First-principles data

1. Si(100)-(2×1), with one F on each dimer atom, etch step (*Si)2(*SiF)CF → the surface without it + CF2(g) (CF2 leaving, with its neighbour's F; C in place of the reacting Si atom), 1.18 nm² cell: r²SCAN+rVV10 (remark: the saddle covers only part of the step) C-F distance at the transition state (a bond that the reaction forms) 1.67 Å, scissile Si–F bond length in the transition structure 2.24 Å, C-Si distance at the transition state (a bond that the reaction breaks, shortest of 3) 1.92 Å, C-Si distance at the transition state (a bond that the reaction breaks, longest of 3) 2.90 Å, ν$_{imag}$(TS) (lower bound) 462 cm-1